Calculated properties

At the HSE06 + SOC level, monoclinic Y4MgSe7 in Cm, no. 8 shows a Seebeck coefficient S (undoped, DOS scattering, 600 K) of -69 uV/K. According to r2SCAN + SOC, orthorhombic SrNb2O4 in Pbcm, no. 57 has a Seebeck coefficient S (undoped, DOS scattering, 600 K) of 949 uV/K. At the r2SCAN + SOC level, monoclinic InTe2Se in P21/m, no. 11 (remark: The undoped crystal's own electrons and holes change the coefficient by 10 μV/K or more up to 10²¹ per cm³ at 300 K, up to 10²¹ at 600 K and up to 10²¹ at 900 K, and the second set's often at heavier doping and lower temperature too. Those values, of which some even have their sign reversed, hang on the overlap, and on giving electrons and holes the same relaxation time. r2SCAN can close a real gap) shows a Seebeck coefficient S (undoped, DOS scattering, 900 K) of 1 uV/K. At the r2SCAN + SOC level, trigonal diantimony tritelluride in P-3m1, no. 164 (remark: The undoped crystal's own electrons and holes change the coefficient by 10 μV/K or more up to 10¹⁸ per cm³ at 300 K, up to 10¹⁹ at 600 K and up to 10²⁰ at 900 K, and the second set's often at heavier doping and lower temperature too. Those values hang on the gap, and on giving electrons and holes the same relaxation time. r2SCAN usually makes a gap too narrow. HSE06 gives these bands a gap of 0.16 eV) shows a Seebeck coefficient S (undoped, DOS scattering, 300 K) of 50 uV/K, a Seebeck coefficient S (undoped, DOS scattering, 600 K) of 23 uV/K and a Seebeck coefficient S (undoped, DOS scattering, 900 K) of 1 uV/K. At the HSE06 + SOC level, hexagonal Hf2N2Se in P63/mmc, no. 194 shows a Seebeck coefficient S (undoped, DOS scattering, 600 K) of -460 uV/K and a Seebeck coefficient S (undoped, DOS scattering, 900 K) of -378 uV/K. At the HSE06 + SOC level, laitakarite (Bi4Se3) shows a Seebeck coefficient S (undoped, DOS scattering, 900 K) of 9 uV/K. At the HSE06 + SOC level, Y4SnTe4 in C2/m shows a Seebeck coefficient S (undoped, DOS scattering, 600 K) of -2 uV/K. At the HSE06 + SOC level, tetragonal Cd5OS4 in I-4m2, no. 119 shows a Seebeck coefficient S (undoped, DOS scattering, 900 K) of -941 uV/K. At the HSE06 + SOC level, rhombohedral Zn4InAs3 in R-3m, no. 166 shows a Seebeck coefficient S (undoped, DOS scattering, 300 K) of -2 uV/K, a Seebeck coefficient S (undoped, DOS scattering, 600 K) of -4 uV/K and a Seebeck coefficient S (undoped, DOS scattering, 900 K) of -5 uV/K. At the r2SCAN + SOC level, Ba3(BO3)P in P63/mmc shows a Seebeck coefficient S (undoped, DOS scattering, 900 K) of 172 uV/K. According to HSE06 + SOC, tetragonal Ir2ZnB2 in I4/mmm, no. 139 has a Seebeck coefficient S (undoped, DOS scattering, 300 K) of 19 uV/K, a Seebeck coefficient S (undoped, DOS scattering, 600 K) of 46 uV/K and a Seebeck coefficient S (undoped, DOS scattering, 900 K) of 61 uV/K. According to HSE06 + SOC, monoclinic NaAsS2 in P21/c, no. 14 has a Seebeck coefficient S (undoped, DOS scattering, 900 K) of -1098 uV/K. According to HSE06 + SOC, hexagonal ordered InSe0.75S0.25 in P63mc, no. 186 has a Seebeck coefficient S (undoped, DOS scattering, 600 K) of -1008 uV/K. According to r2SCAN + SOC, tetragonal ordered Ba0.5Sr0.5CuSF in P4mm, no. 99 has a Seebeck coefficient S (undoped, DOS scattering, 900 K) of -1079 uV/K. According to r2SCAN + SOC, tetragonal Ru4Al3B2 in P4/mmm, no. 123 (remark: The undoped crystal's own electrons and holes change the coefficient by 10 μV/K or more up to 10²¹ per cm³ at 300 K, up to 10²¹ at 600 K and up to 10²¹ at 900 K, and the second set's often at heavier doping and lower temperature too. Those values hang on the overlap, and on giving electrons and holes the same relaxation time. r2SCAN can close a real gap. HSE06 gives these bands no gap) has a Seebeck coefficient S (undoped, DOS scattering, 300 K) of -1 uV/K and a Seebeck coefficient S (undoped, DOS scattering, 600 K) of -8 uV/K. At the HSE06 + SOC level, cubic TlBa2SbO6 in Fm-3m, no. 225 shows a Seebeck coefficient S (undoped, DOS scattering, 600 K) of -841 uV/K. At the r2SCAN + SOC level, La4As2O4S5 in P1 shows a Seebeck coefficient S (undoped, DOS scattering, 900 K) of 176 uV/K. At the r2SCAN + SOC level, Bi2Sb2Te3Se3 in R3m (remark: The undoped crystal's own electrons and holes change the coefficient by 10 μV/K or more up to 10¹⁹ per cm³ at 300 K, up to 10²⁰ at 600 K and up to 10²⁰ at 900 K, and the second set's often at heavier doping and lower temperature too. Those values hang on the gap, and on giving electrons and holes the same relaxation time. r2SCAN usually makes a gap too narrow. HSE06 gives these bands a gap of 0.06 eV) shows a Seebeck coefficient S (undoped, DOS scattering, 300 K) of -45 uV/K. At the HSE06 + SOC level, cubic Ba2BiAlO6 in Fm-3m, no. 225 shows a Seebeck coefficient S (undoped, DOS scattering, 900 K) of -621 uV/K. According to HSE06 + SOC, cubic Ca3Pb in Pm-3m, no. 221 has a Seebeck coefficient S (undoped, DOS scattering, 300 K) of -50 uV/K, a Seebeck coefficient S (undoped, DOS scattering, 600 K) of -81 uV/K and a Seebeck coefficient S (undoped, DOS scattering, 900 K) of -86 uV/K. At the HSE06 + SOC level, TlHgAsS3 in Cmce shows a Seebeck coefficient S (undoped, DOS scattering, 900 K) of -1048 uV/K. According to HSE06 + SOC, Ca3Ge2P4 in P21/c has a Seebeck coefficient S (undoped, DOS scattering, 600 K) of 437 uV/K. According to HSE06 + SOC, trigonal BaSi2 in P-3m1 has a Seebeck coefficient S (undoped, DOS scattering, 300 K) of -6 uV/K, a Seebeck coefficient S (undoped, DOS scattering, 600 K) of -14 uV/K and a Seebeck coefficient S (undoped, DOS scattering, 900 K) of -20 uV/K. According to HSE06 + SOC, tetragonal Ba6Hf5S16 in I4/mmm, no. 139 has a Seebeck coefficient S (undoped, DOS scattering, 600 K) of -1116 uV/K. According to HSE06 + SOC, Ba3Te2S in P-3m1 has a Seebeck coefficient S (undoped, DOS scattering, 900 K) of -354 uV/K. According to r2SCAN + SOC, tetragonal MgP2 in P43212, no. 96 has a Seebeck coefficient S (undoped, DOS scattering, 900 K) of -877 uV/K. At the r2SCAN + SOC level, monoclinic Ba3Ge2N2 in P21/m, no. 11 (remark: The undoped crystal's own electrons and holes change the coefficient by 10 μV/K or more up to 10²¹ per cm³ at 300 K, up to 10²¹ at 600 K and up to 10²¹ at 900 K, and the second set's often at heavier doping and lower temperature too. Those values, of which some even have their sign reversed, hang on the overlap, and on giving electrons and holes the same relaxation time. r2SCAN can close a real gap. HSE06 gives these bands no gap) shows a Seebeck coefficient S (undoped, DOS scattering, 300 K) of -11 uV/K. According to HSE06 + SOC, tetragonal Nb2Co2GaBi in I-42d, no. 122 has a Seebeck coefficient S (undoped, DOS scattering, 600 K) of 240 uV/K and a Seebeck coefficient S (undoped, DOS scattering, 900 K) of -157 uV/K. According to r2SCAN + SOC, BaAgAs in P63/mmc (remark: The undoped crystal's own electrons and holes change the coefficient by 10 μV/K or more up to 10¹⁸ per cm³ at 600 K and up to 10¹⁹ at 900 K, and the second set's often at heavier doping and lower temperature too. Those values hang on the gap, and on giving electrons and holes the same relaxation time. r2SCAN usually makes a gap too narrow. HSE06 gives these bands a gap of 0.65 eV) has a Seebeck coefficient S (undoped, DOS scattering, 600 K) of 28 uV/K. At the r2SCAN + SOC level, tetragonal CuAl3As2Se2 in P-4m2, no. 115 (remark: The undoped crystal's own electrons and holes change the coefficient by 10 μV/K or more up to 10¹⁸ per cm³ at 900 K, and the second set's often at heavier doping and lower temperature too. Those values hang on the gap, and on giving electrons and holes the same relaxation time. r2SCAN usually makes a gap too narrow. HSE06 gives these bands a gap of 1.97 eV) shows a Seebeck coefficient S (undoped, DOS scattering, 600 K) of -1061 uV/K. At the HSE06 + SOC level, HfFeIrAl in F-43m shows a Seebeck coefficient S (undoped, DOS scattering, 900 K) of 744 uV/K. At the HSE06 + SOC level, NbSeCl3 in P2/c shows a Seebeck coefficient S (undoped, DOS scattering, 900 K) of -55 uV/K.